DFT-r2SCAN predicts that Ta substituting for Nb in Cs2NaNbOF5 [I4mm] (1 in 4) has a lattice parameter along the a axis of 6.326 Å and a relative change in volume per atom of 0.137 %.